crystal, system, functional, remark, result
the reaction RuOF4* → RuF4* + O* on Ru(0001) precovered with 4.9 C2H5 per nm², 1.02 nm² cell, harmonic transition-state theory on optB88-vdW//rev-vdW-DF2, "the same calculation in rev-vdW-DF2 missed its lab check on clean surfaces' barriers; the layer has a lower arrangement that the search missed; the saddle has no imaginary mode on a rigid slab; the search may have missed a lower arrangement of the layer; any barrier to entering the layer is left out; may be too fast, as any rise to the separated fragments isn't counted", "log10 of the reactive uptake coefficient at 300 °C, excluding site blocking by the layer 0.0"
"*CH₃CH₂I → *CH₂CH₂I + *H on CH₂CHCH₂*-precovered Ir(111), 2.9 CH₂CHCH₂* nm⁻²", A = 1.03 nm², harmonic transition-state theory on optB88-vdW//rev-vdW-DF2, "the same calculation in rev-vdW-DF2 missed its lab check on clean surfaces' barriers; the layer rearranges into a higher form than its reference, and a lower one may exist; any barrier to entering the layer is left out; further bonds break past the saddle", "log10 of the reactive uptake coefficient at 300 °C, excluding site blocking by the layer -0.2"
SiH₃CH₃* → SiH₂CH₃* + H* on Si-terminated tetragonal MoSi₂(112) with 16.9 preadsorbed Si atoms/nm², A = 1.24 nm², harmonic transition-state theory on rev-vdW-DF2, this method missed its lab check on clean surfaces' barriers; the layer has a lower arrangement that the search missed; the surface itself rearranges; counts from the reactant's rearranged layer, base-10 logarithm of the reactive sticking coefficient at 300 °C -2.7
reaction MoCp2Cl2* → Mo(cyclo[CCHCHCHCH])CpCl2* + H* on Mo(110) precovered with 6.8 Cl per nm², A = 1.75 nm², harmonic transition-state theory on rev-vdW-DF2, "this method missed its lab check on clean surfaces' barriers; any barrier to entering the layer is left out; may be too fast, as any rise to the separated fragments isn't counted", "log10 of the reactive uptake coefficient at 300 °C, excluding site blocking by the layer 0.0"
elementary step RhH(CO)₄* → RhH(CO)₃* + CO* on Rh(111) in the presence of 7.9 preadsorbed CO per nm², A = 1.01 nm², harmonic transition-state theory on optB88-vdW//rev-vdW-DF2, "the same calculation in rev-vdW-DF2 missed its lab check on clean surfaces' barriers; the saddle has no imaginary mode on a rigid slab; may be too fast, as any rise to the separated fragments isn't counted", "log10 of the reactive uptake coefficient at 300 °C, excluding site blocking by the layer 0.0"